Simulation summary

## 2H-tungsten(IV) selenide, W monovacancy, net spin 2 μB at charge 0 and 3 μB at charge -1, in a metastable form at charge 0
DD-r2SCAN results
remark: the spin is unsure
offset ΔQ of the potential energy curve minima for charge states 0 and -1: 3.35 amu^½ Å
largest atom displacement on changing charge state, 0/-1: 0.12 Å

## an O vacancy near the interface of amorphous La2O3 on amorphous SiO2, 6.0 Å into the amorphous SiO2 from interface 1, at a site bonded to 2 Si
DFT-HSE06 results
remark: one site in one model; this method missed its lab check; includes rebonding
total mass-weighted displacement, +2/0: 13.9 amu^½ Å

## wurtzite AlN (P63mc), S on N's site next to a vacancy of Al, net spin 3 μB at charge +1 and 2 μB at charge 0
DD-r2SCAN results
remark: the spin is unsure
offset ΔQ of the potential energy curve minima for charge states +1 and 0: 1.18 amu^½ Å
largest atom displacement on changing charge state, +1/0: 0.11 Å

## O interstitial near where Al2O3 meets the (0001) face of GaN, 5.1 Å into the amorphous Al2O3 from interface 2, the N face, (000-1), of GaN against Al2O3, bonded to 2 Al + 1 O at charge 0, bonded to 3 Al at charge -2
DFT-HSE06 results
remark: one site in one model; this method missed its lab check; includes rebonding
total mass-weighted displacement, 0/-2: 7.7 amu^½ Å

## HfZrO4 (Pc), Sb on Hf's site, net spin 1 μB at charge -2 and 0 μB at charge -3, in a metastable form at charge -3
DD-r2SCAN results
remark: one charge is never the lowest (negative U); the same atoms are lower as another defect
offset ΔQ of the potential energy curve minima for charge states -2 and -3: 6.04 amu^½ Å
largest atom displacement on changing charge state, -2/-3: 0.47 Å

## near-interfacial nitrogen vacancy in the Al2SiO5/GaN(0001) system, 6.1 Å into the GaN from interface 2, the N face, (000-1), of GaN against Al2SiO5, at a site bonded to 4 Ga
DFT-HSE06 results
remark: one site in one model; one charge is only metastable; this method missed its lab check; includes rebonding
total mass-weighted displacement, +1/-1: 10.8 amu^½ Å

## interstitial Ga near the interface of amorphous HfO2 on amorphous In3GaZn2O8, 3.5 Å into the amorphous HfO2 from interface 1, bonded to 5 O at charge +3, bonded to 1 Hf + 3 O at charge +1
DFT-HSE06 results
remark: one site in one model; one charge is only metastable; not converged with the cell's size; this method missed its lab check; includes rebonding
total mass-weighted displacement, +3/+1: 14.0 amu^½ Å

## 4H-carborundum, B-on-C substitution next to a Si monovacancy, on the hexagonal site of Si and the quasi-cubic site of C, net spin 1 μB at charge 0 and 2 μB at charge -1, in a metastable form at charge 0
DFT-r2SCAN results
remark: the same atoms are lower as another defect; may be a broken-symmetry spin state
offset ΔQ of the potential energy curve minima for charge states 0 and -1: 0.77 amu^½ Å
largest atom displacement on changing charge state, 0/-1: 0.14 Å